Calculated properties

| Formula | Symmetry | Case | Theory | Remark | Result |
|---|---|---|---|---|---|
| a single Sb adatom at a close-packed step of Rh(100) | - | - | r2SCAN+rVV10 | not checked against measurements; the program warned about an electronic state; the slab's magnetism may be an artefact | adsorption energy at the base of the step, with respect to an isolated atom (negative means binding) -5.801 eV |
| splitting of the Si–N linkage of Si(OSiH3)3-NHSiH3 (a molecular model of silicon oxynitride) by the H2F3⁻ anion in aqueous media | - | 3 further explicit waters, etchant at 1 mol/L, associative path | PBE0-D3(BJ)/SMD//B3LYP-D4 | this method missed its lab check | relative Gibbs energy of the pre-reactive complex (25 °C, separated reactants as zero) 27.2 kJ/mol; ΔG‡(TS1) relative to separated reactants (Si–F formation + 2 H transfers, 25 °C) 60.0 kJ/mol; ΔG of the first intermediate (adduct) vs. separated reactants at 25 °C 36.9 kJ/mol; Gibbs free energy change from the isolated reactants to the second transition state (hydrogen transfer) at 25 °C 47.9 kJ/mol; second-intermediate free energy referenced to the free reactants (adduct, 25 °C) 11.7 kJ/mol; free energy at 25 °C of the third activated complex (cleavage of the Si-N bond) with the separated reactants taken as zero 28.1 kJ/mol |
| Zn(C2H5)(a) + PtF6(a) → Zn(C2H5)F(a) + PtF5(a) on a Pt(111) surface | - | - | optB88-vdW//rev-vdW-DF2 | the same calculation in rev-vdW-DF2 missed its lab check; the path may rise further; a lower minimum lies just before the saddle; only an estimate, as no saddle converged; further bonds break past the saddle; the top lies below the separated reactants or products | activation barrier with respect to the separately adsorbed reactants -0.29 eV |
| wurtzite ZnO with Na on 4.17% of the cation sites and B on 4.17% of the cation sites | - | stress-free, one quasi-random Zn44Na2B2O48 cell, uniform polarization reversal through the layered hexagonal structure | DFT (r2SCAN) | the same calculation in r2SCAN+rVV10 missed its lab check; real films switch at far lower fields | intrinsic coercive field from max. dE/dP along the path, forward switching 23.0 MV/cm; E_c (intrinsic, max. path slope, backward) 22.4 MV/cm |
| homogeneous gas-phase silylation step CuI + SiH2Cl2 → Cu(SiHCl2) + HI | - | - | transition-state theory with Eckart tunneling on r2SCAN-D4//ωB97X-D3(BJ) | not checked against measurements | common logarithm of the high-pressure limiting rate coefficient in cm³ molecule⁻¹ s⁻¹ at 100 °C -21.5; common logarithm of the high-pressure limiting rate coefficient in cm³ molecule⁻¹ s⁻¹ at 200 °C -18.9; common logarithm of the high-pressure limiting rate coefficient in cm³ molecule⁻¹ s⁻¹ at 300 °C -17.2; common logarithm of the high-pressure limiting rate coefficient in cm³ molecule⁻¹ s⁻¹ at 400 °C -16.0 |
| a-InGaO (In:Ga = 1:5) | - | O atom (neighbours Ga at 1.86 Å (which has 4 O), Ga at 1.87 Å (4 O), Ga at 1.89 Å (4 O)), defect-free, quenched sample 5 | LAK ΔSCF on r2SCAN geometries | not checked against measurements; a learned potential made the glass | O 1s core-level binding energy shift relative to the O average in the defect-free film 0.60 eV |
| amorphous Al2O3 with 7.2 OH groups/nm² | - | C atom (bonded to 2 H and 2 C; one of 2 alike) of intact adsorbed BuNH2, coverage 0.90 per nm² | r2SCAN ΔSCF on r2SCAN+rVV10 geometries | not checked against measurements; one small patch, and a learned potential made the glass; the surface is metastable, as it has a lower form | core-level C 1s binding-energy shift (relative to C bonded to 2 H and 2 C in gaseous BuNH2, a mean over 2 such atoms) -0.11 eV; initial-state part of the C 1s shift (relative to C bonded to 2 H and 2 C in gaseous BuNH2, a mean over 2 such atoms) 0.68 eV; final-state (screening) part of the C 1s shift (relative to C bonded to 2 H and 2 C in gaseous BuNH2, a mean over 2 such atoms) -0.79 eV |
| initially bare Al(111), then modified (added O: 1.2 per nm²) | - | recoil ejection of Al from the surface, kick along the outward normal to the Al atom, which has 9 Al-Al and 1 Al-O bonds to the surface and lies 0.76 Å below the highest atom, 0.83 nm² cell at 0 K | DFT (r2SCAN) | this method missed its lab check on differences between elements' cohesive energies | energy to remove a neutral Al atom to infinity without relaxation 4.95 eV |
| amorphous InGaZnO4 with 6.9 OH/nm² | - | band of the rock of CH3 bonded to Al (2 modes per cell) at the reacting site before the step O-AlMe(OiPr)* + H2O → O-Al(OH)(OiPr)* + CH4 (earlier: AlMe2(OiPr) monomer binds at O-H and loses Me as CH4), 1.2 nm² cell | DFT-PBEsol | not checked against measurements; one small patch, and a learned potential made the glass; rough, from few k-points | in-plane infrared intensity I_x + I_y per cell 150 km/mol |
| monoclinic HfO2 | P21/c | Ca on Hf's site next to a vacancy of O, charge -1, spin 1/2, on the O site with 3 Hf at a mean 2.08 Å, about C1 symmetry, nucleus: Hf with 6 O at 2.03 to 2.22 Å, with the most spin | hybrid DFT (HSE06) | hardly checked against measurements for such a metal; the orbital term is left out, and may be large; the isotropic part lacks core polarization | ¹⁷⁷Hf isotropic hyperfine parameter a_iso 207 MHz; ¹⁷⁷Hf anisotropic hyperfine parameter b (A∥ = a + 2b) 14.9 MHz |
| a-GaZnO (Ga:Zn = 5:1) | - | Ga atom (bonded to 4 O; 2.46 Å from the defect) at an O vacancy with two H 2.7 and 4.2 Å away (charge +2; as one H on metal and a hydroxyl; the missing O was bonded to 3 Ga; the metals nearest to the vacant site are Ga at 2.0 Å, Ga at 2.1 Å, Ga at 2.4 Å, Ga at 2.8 Å and Ga at 3.4 Å) | LAK on r2SCAN geometries | such values missed their lab check; a learned potential made the glass; the sign means little, as η is near 1 | ⁷¹Ga C_Q -17.1 MHz |
| gaseous Mo(CO)5(py)⁻ | - | doublet, anion of: pentacarbonyl(pyridine)molybdenum | ωB97X-D3(BJ) | - | length of the shortest bond between central Mo and ligand C 1.967 angstrom; max. central atom-ligand distance d(Mo-C) 2.047 angstrom; Mo-N internuclear distance 2.230 angstrom; minimum bond angle θ(C–Mo–C) 89 deg; widest C–Mo–C angle 178 deg; smallest ∠(C–Mo–N) 91 deg |
| regular aluminum–oxygen bond near the interface of Al2SiO5 on GaN(0001) | - | 1.1 Å into the amorphous Al2SiO5 from interface 2, the N face, (000-1), of GaN against Al2SiO5, total charge 0, reaction: Al-O + H2 → Al-H + H-O | HSE06 + transition-state theory with a kT/h prefactor | one path at one site in one model; the bonds that change differ from those named; the products have a lower arrangement; not checked against measurements | log10 of the ZPE-corrected reverse rate constant in s⁻¹ at 125 °C 5.6; log10 of the ZPE-corrected reverse rate constant in s⁻¹ at 400 °C 8.8 |
| W2N (ditungsten nitride) | #141 | free-standing (101) slab, 0.75 nm thick,, 12 atomic layers, both faces W-terminated and cut 0.94 Å above the next N/W layer | RPBE on rescaled r2SCAN geometries | functionals differ widely on its moments | N(E_F) 0.561 states/(eV atom) |
| Si• dangling bond, back-bonded to C, C and O, near the SiO2/3C-SiC(001) interface | - | 0.8 Å into the 3C-SiC from interface 1 | DFT (r2SCAN) | one site in one model; one charge is only metastable; the same calculation in HSE06 failed its lab check | transition level above valence band of 3C-SiC (0/-1) 2.30 eV |
| bare C54-TiSi2(001) | - | C atom (bonded to 3 H and C; one of 6 alike) of intact adsorbed SiH2(NHtBu)2, coverage 0.64 per nm² | r2SCAN ΔSCF on r2SCAN+rVV10 geometries | not checked against measurements; the thin slab distorts; the surface is metastable, as it has a lower form; at best metastable, as a reacted form is lower | initial-state part of the C 1s shift (relative to C bonded to 3 H and C in gaseous SiH2(NHtBu)2, after adding the adsorbate-free surface's work function) 0.80 eV |
| oxygen vacancy with 2 incorporated fluorine atoms near the interface of amorphous La2O3 on amorphous HfO2 | - | 0.5 Å into the amorphous HfO2 from interface 1 | TASK | one site in one model; shallow levels aren't counted; includes a wider rearrangement of the stack; its depth differs with its charge | stable charge state at the VBM of amorphous La2O3 3 e; stable charge state at the CBM of amorphous La2O3 0.00 e |
| adsorbate-free Mo (110) facet | - | surface Mo atom (bonded to 10 Mo, and to N and Mo of the adsorbate; 0.1 Å above the adsorbate-free surface's top heavy atom; one of 2 alike) beside intact adsorbed Mo(NMe2)4, coverage 0.89 per nm² | r2SCAN+rVV10 | partly dissociated, with a bond stretched by over 18% | smallest bond length d(Mo–Mo) 2.70 angstrom; maximum bond distance r_max(Mo–Mo) 3.20 angstrom; surface–adsorbate Mo–N bond length 2.18 angstrom; bond length from surface Mo to adsorbate Mo 2.79 angstrom |
| amorphous In-Ga-Zn oxide (In:Ga:Zn = 4:1:1) | - | O atom (neighbours Zn at 2.02 Å (which has 4 O), In at 2.16 Å (5 O), In at 2.16 Å (6 O), In at 2.39 Å (7 O)), defect-free, quenched sample 6 | HSE06 ΔSCF on r2SCAN geometries | not checked against measurements; a learned potential made the glass | O 1s core-level binding energy shift relative to the O average in the defect-free film -0.29 eV |
| OH⁻-mediated Si–O bond scission in the SiO2 model cluster SiF3-OSiH3 in water | - | 4 further explicit waters, etchant at 1 mol/L, associative path | ωB97M-V/C-PCM//B3LYP-D4 | this method missed its lab check | relative Gibbs energy of the pre-reactive complex (25 °C, separated reactants as zero) 36.3 kJ/mol; ΔG of the first intermediate (adduct) vs. separated reactants at 25 °C -81.0 kJ/mol; Gibbs free energy change ΔG on going from the separated reactants to the second TS (Si–O bond formation) at 25 °C -51.1 kJ/mol; second-intermediate free energy referenced to the free reactants (adduct, 25 °C) -53.8 kJ/mol; Gibbs energy ΔG at 25 °C of the third intermediate (an adduct) referenced to infinitely separated reactants -14.6 kJ/mol; Gibbs free energy of the fourth intermediate (adduct) relative to the separated reactants at 25 °C -36.0 kJ/mol |
| WSi2 | I4/mmm | H migration by the interstitial mechanism, at the highest saddle for diffusion in three dimensions, H next to 2 Si | DFT (r2SCAN) | rough, from a coarse k-mesh | trace of the relaxation volume tensor 3.8 Å³ |
| reaction cyclo[CCHCHCHCHCH]* → cyclo[CCCHCHCHCH]* + H* on Ru/Si-terminated CsCl-type RuSi(110) precovered with 12.3 Si per nm² | - | 0.97 nm² cell | r2SCAN+rVV10//rev-vdW-DF2 | the same calculation in rev-vdW-DF2 missed its lab check on clean surfaces' barriers; the surface itself rearranges; the barrier may be too high, as the path starts above the reactants' lowest state | activation barrier relative to the adsorbed reactant 0.99 eV |
| the aqueous cleavage of the Si-O bond of Si(OH)2-O in the ring Si(OH)2O(SiH2O) (a cluster model of strained SiO2) by two HF | - | 3 further explicit waters, etchant at 1 mol/L, its parts already together, associative path | r2SCAN-D4/SMD//B3LYP-D4 | this method missed its lab check; in ωB97M-V/SMD it lies below a neighboring minimum, so is no barrier from that side | relative Gibbs energy of TS2 at 25 °C (Si-O cleavage and 3 H transfers, separated reactants set to zero) -23.6 kJ/mol |
| monoclinic (P21/c) HfO2 with Mg on 6.25% of the cation sites and Ta on 12.5% of the cation sites | - | stress-free, one quasi-random Hf26Ta4Mg2O64 cell | HSE06 on r2SCAN+rVV10 geometries | not checked against measurements | calculated band gap (counting any defect levels) 5.2 eV |